Simulation summary

compound	space group	theory	remark	result
tungsten oxytrichloride	Cmcm	HSE06 hybrid DFT	-	N(E) within ~0.4 eV of E_F 0.524 states/eV per atom
Pt2Rh3Al5	P4/mmm	DFT (PBEsol)	-	formation energy from the elements -1.02 eV/atom
LuYRu2Si2	P4mm	r2SCAN+SOC	-	volume 18.7 Å³/atom
Li2Zn3Al	R-3m	PET-MAD-S 1.6 (machine-learned potential)	without LO-TO splitting	maximum zone-center phonon frequency (no LO-TO splitting) 382 cm-1